In4AuNiCa2 [Amm2, No. 38] was studied in hybrid DFT (HSE06), where its N(E) within ~0.2 eV of EF equals 0.308 states/eV per atom.
Within DFT (r2SCAN), CdSnS2 [P4/mmm] (on the lattice of CdPbS2) is found to have a N(E) within ~0.2 eV of EF of 0.154 states/eV per atom and a Fermi velocity averaged over the Fermi surface of 6.738 10⁵ m/s.